{"compound": "α-cristobalite SiO2(101) with 4.9 F per nm², then modified (added HF: 3.7 per nm²)", "system": "recoil ejection of OSiF2(OH) from the surface, kick along the outward normal to the group OSiF2(OH) as a whole, which has 1 O-Si bond to the surface and whose O lies 2.60 Å below the highest atom, 1.63 nm² cell at 0 K", "method": "HSE06 on r²SCAN geometries", "remark": "not checked against measurements", "energy required to fully detach neutral OSiF2(OH) without re-optimisation of either fragment [eV]": 6.68}
{"compound": "Si0.5Ge0.5(100)-(2×1) with one H per dimer atom plus 3.3 additional O per nm²", "system": "recoil ejection of O from the surface, O knocked outward at 0° to the surface normal, starting 1.36 Å below the highest atom, 2 O-Si bonds to the substrate, 1.22 nm² supercell at 0 K", "method": "HSE06 on r²SCAN geometries", "remark": "not checked against measurements", "energy required to fully detach neutral O without re-optimisation of any atomic positions [eV]": 8.40}
{"compound": "TiN(100) with each replaced N exchanged for 2 O, 8.4 per nm², starting from the bare surface", "system": "recoil ejection of TiO from the surface, whole TiO group kicked away from the surface along its normal, ligands shared with neighbours included, 3 Ti-O and 1 O-Ti surface bonds, Ti 0.61 Å below the topmost atom, 0.71 nm² slab cell at 0 K", "method": "r²SCAN+rVV10 on r²SCAN geometries", "remark": "not checked against measurements", "energy required to fully detach neutral TiO without re-optimisation of either fragment [eV]": 13.60}
{"compound": "initially bare Ge(100), with buckled dimers (p(2×2)), then modified (added HCl: 0.8 per nm²)", "system": "recoil ejection of Cl from the surface, kick along the outward normal to the Cl atom, which has 1 Cl-Ge bond to the surface and is outermost, 1.28 nm² cell at 0 K", "method": "HSE06 on r²SCAN geometries", "remark": "the same calculation in r2SCAN missed its lab check on differences between elements' cohesive energies", "energy required to fully detach neutral Cl without re-optimisation of any atomic positions [eV]": 3.66}